Simulation summary

Calculations on Zr3Mg on amorphous ZrO2 with r²SCAN with HSE06 band edges (remark: a learned potential made the glass; doubtful) yield a φ_Bp of 4.325 eV.
Calculations on Ti2O3(11-20) on a MgO(100) substrate with r²SCAN+rVV10 with HSE06 band edges (remark: this method failed a lab check: a barrier's change between two metals on one substrate) yield a φ_Bn of 2.45 eV and a φ_Bp of 4.24 eV.
Calculations on an AgInSe2(110)/AgAlTe2(110) junction with r²SCAN+rVV10 yield an interface separation work (W_sep) of 0.94 J/m2, a smallest atom-to-atom distance between the two slabs of 2.40 Å and an interface dipole Δ of 0.11 eV.
Calculations on ML SnSe2 contacted by Ti2CCl2 with r²SCAN+rVV10 yield a W_ad (unrelaxed) of 0.234 J/m2, a vertical distance between the monolayer and the surface of 3.424 Å, a work function Φ of the contact of 4.626 eV and a change in vacuum level upon adsorption of the 2D material of 0.627 eV.
With r²SCAN+rVV10, we obtain for the Tl(0001)/layered boron nitride-structured BN(0001) interface an interface distance d_int of 3.59 Å.
With DFT (r2SCAN), we obtain for boron substituted for germanium or silicon at the interface between SiO2 and the Si0.5Ge0.5(001) substrate (0.81×10¹⁴ atoms/cm²) (remark: includes band bending; an idealized interface; this method failed its lab check) a dopant-induced potential step at the SiO2/Si0.5Ge0.5 interface (positive when SiO2 bands rise relative to Si0.5Ge0.5) of 0.39 eV.
Calculations on Pmc21 InGaN2(100) [wurtzite (11-20)] on C2/c NdB3O6(10-1) with r²SCAN+rVV10 with HSE06 band edges (remark: 4f levels left out) yield a VBM of the film relative to the substrate of 1.24 eV and a CBM of the film relative to the substrate of -4.61 eV.
With DFT (r2SCAN), we obtain for a TaPt3/ZnO(000-1) Schottky contact an interfacial energy per unit area (γ_int) of 1.52 J/m2.
Calculations on crystalline AuIr on top of Al2O3 with DFT (r2SCAN) (remark: a learned potential made the glass) yield a Φ_m of the separated electrode of 5.394 eV and a W_sep (unrelaxed) of 0.962 J/m2.
With r²SCAN+rVV10 with HSE06 band edges, we obtain for HfH2(101) on a ZnO(11-20) substrate (remark: this method failed a lab check: a barrier's change between two metals on one substrate) a φ_Bn of -0.02 eV and a φ_Bp of 2.54 eV.
With r²SCAN+rVV10, we obtain for a MgTe(11-20)/AlSb(110) junction an interface separation energy of 0.50 J/m2, a shortest nearest-neighbour distance across the interface of 2.64 Å and an interface dipole Δ of -0.26 eV.
With dielectric-dependent PBE0, we obtain for the GaN–Ge0.7Hf0.3O2 interface (remark: a learned potential made the glass) a computed insulator band gap of 6.586 eV.